Calculated properties

r2SCAN run on Y(SeO₃)Br (Pnma) finished: electron effective mass = 3.00 m₀
r2SCAN run on Nb₂FePdSn₂ (I-42d) finished: electron effective mass = 1.10 m₀
r2SCAN+rVV10 run on Na₆BaI₈ (Fm-3m) finished: electron effective mass = 0.30 m₀
r2SCAN+rVV10 run on Rb₃Sn₂Br₄Cl₃ (Imm2) finished: electron effective mass = 0.42 m₀
r2SCAN+rVV10 run on C₃₂H₃₂N₂O₄Zn (C2) finished: electron effective mass = 6.10 m₀
r2SCAN+U+rVV10 run on KVCl₃ (P6₃/mmc) finished: electron effective mass = 5.60 m₀
r2SCAN+rVV10 run on Ba₂IClF₂ (P4mm) finished: electron effective mass = 0.52 m₀
r2SCAN run on Sr₃ScRhO₆ (R-3c) finished: electron effective mass = 6.00 m₀